Crystal & Symmetry & Functional & Result \\
\hline
IrGaLaO$_{6}$ & P$\bar{3}$1c, No. 163 & r2SCAN & elastic constant (C11) 245 GPa; elastic constant (C12) 132 GPa; elastic constant (C13) 103 GPa; elastic constant (C33) 175 GPa; elastic constant (C44) 54.8 GPa; elastic constant (C15) 23.2 GPa \\
Ni$_{2}$YP$_{2}$ & I4/mmm, No. 139 & r2SCAN & elastic constant (C11) 285 GPa; elastic constant (C12) 70.2 GPa; elastic constant (C13) 109 GPa; elastic constant (C33) 257 GPa; elastic constant (C44) 115 GPa; elastic constant (C66) 64.0 GPa \\
VTi$_{5}$S$_{10}$ & P$\bar{1}$, No. 2 & r2SCAN & elastic constant (C45) -0.4 GPa; elastic constant (C46) -3.0 GPa; elastic constant (C56) 11.3 GPa \\
Al$_{3}$MnHf$_{3}$Ge$_{2}$ & P$\bar{6}$2m, No. 189 & r2SCAN & elastic constant (C11) 215 GPa; elastic constant (C12) 76.8 GPa; elastic constant (C13) 87.4 GPa; elastic constant (C33) 248 GPa; elastic constant (C44) 117 GPa \\